{"compound": "Al7Cu", "space_group": "C2/m, #12", "system": "-1.2% (001) biaxial strain", "method": "EAM (force field)", "E_strained − E_unstrained [meV atom⁻¹]": 3.542, "mean in-plane normal stress in the tension-positive convention [GPa]": -3.279}
{"compound": "W7Ru", "space_group": "Im-3m, #229", "system": "+0.8% [111] uniaxial strain", "method": "GFN1-xTB (tight binding)", "cell volume per atom [Å3/atom]": 16.9}
{"compound": "SnPd", "space_group": "Pnma, #62", "system": "+1% (100) biaxial strain", "method": "DFT-r2SCAN", "remark": "doubtful", "E_strained − E_unstrained [meV atom⁻¹]": 1.066}
{"compound": "Nb2PbSrO6", "space_group": "P4/mmm, #123", "method": "DFT-r2SCAN", "density of states within about 0.2 eV of the Fermi energy [states/eV per atom]": 0.315}
{"compound": "Al3GaS6", "space_group": "R3", "system": "+1.5% uniaxial strain along [0001]", "method": "DFT-PBEsol", "theoretical lowest direct bandgap [eV]": 2.012}
{"compound": "palladium monogermanide", "space_group": "F-43m, #216", "method": "PW91", "remark": "doubtful: it includes the strain energy of another functional's geometry", "formation energy [eV/atom]": -0.02}
{"compound": "CSi2", "space_group": "P3m1", "method": "DFT-PBE", "calculated density [g cm⁻³]": 2.909, "average nearest-neighbor distance [Å]": 1.974, "a-axis length [Å]": 3.228, "c [Å]": 8.628, "⟨d⟩ from the C site to its 4 NNs [Å]": 1.943}
{"compound": "Sr2ZrPbO6", "space_group": "P4/mmm", "system": "on the lattice of Ba2ZrPbO6", "method": "DFT-PBE", "modulus of rigidity (Hill average) [GPa]": 65.29, "VRH-averaged elastic modulus E [GPa]": 163.4, "elastic modulus C11 [GPa]": 194.1, "elastic modulus C12 [GPa]": 79.15, "elastic modulus C13 [GPa]": 55.23}
{"compound": "GaZn5", "space_group": "P-6m2, #187", "method": "DFT-r2SCAN", "theoretical bandgap energy [eV]": 0.00}
{"compound": "Ti3Al5", "space_group": "Pmmm", "method": "DFT-r2SCAN", "cell volume per atom [Å3/atom]": 15.8}
{"compound": "Bi4NiCr3", "space_group": "P-3m1, #164", "method": "DFT-PBEsol", "cell volume per atom [Å3/atom]": 21.3}
{"compound": "MgZnO2", "space_group": "P-3m1", "system": "+2.4% uniaxial strain along [11-20], other dimensions held", "method": "PET-MAD-S 1.6 (machine-learned potential)", "E_strained − E_unstrained [meV atom⁻¹]": 5.163, "applied uniaxial stress (σ > 0 for tension) [GPa]": 7.034}
{"compound": "Zr2TiHfO8", "space_group": "Immm, #71", "system": "with the lattice vectors of HfTiGe2O8", "method": "DFT-r2SCAN", "harmonic mean of the directional hole effective masses [m_0]": 1.831}
{"compound": "NaCl-type tin monophosphide", "system": "-4.5% [001] uniaxial strain", "method": "PBE+D3(BJ)", "cell volume per atom [Å3/atom]": 20.3}
{"compound": "InAgCd2", "space_group": "F-43m, #216", "method": "vdW-DF-C09", "lowest zone-centre optic mode frequency (negative when imaginary) [cm⁻¹]": 91.72}
{"compound": "zinc-blende gallium bismuthide", "system": "+1.6% [001] uniaxial strain", "method": "WC", "remark": "doubtful: the k-mesh, or the interpolation on it, may be too coarse", "density of states within about 0.2 eV of the Fermi energy [states/eV per atom]": 0.120}